Computed values

At the r2SCAN ΔSCF on r2SCAN+rVV10 geometries level, a surface Zn atom (bonded to 4 O; 2.5 Å below the adsorbate-free surface's top heavy atom) beside reacted ClF3 (split into ClF2O (with O from the slab, on In) and F (on In)) on a-InGaZnO4 functionalized with OH at 6.9 groups/nm² (coverage 0.86 per nm²) (remark: its lab check passed, but had no case like this; one small patch, and a learned potential made the glass; the surface is metastable, as it has a lower form; other products may be lower) shows a Zn 2p3/2 BE shift from the substrate signal of 0.32 eV, a Zn 2p3/2 initial-state shift vs. the substrate line of 0.15 eV and a final-state (screening) contribution to the Zn 2p3/2 binding energy shift from the substrate line of 0.17 eV.
At the r2SCAN ΔSCF on r2SCAN+rVV10 geometries level, a surface Zn atom (bonded to 3 O, and to N of the adsorbate; 1.6 Å below the adsorbate-free surface's top heavy atom) beside intact adsorbed aniline on hydroxylated wurtzite ZnO(0001) (5.6 bridging OH/nm²) (coverage 0.92 per nm²) (remark: the slab has an unscreened polarization field; the slab's own field lowers the top's lines by roughly 0.2 eV against the substrate's; a bond of the surface opens) shows a Zn 2p3/2 BE shift from the substrate signal of 0.19 eV and a Zn 2p3/2 initial-state shift vs. the substrate line of 0.24 eV.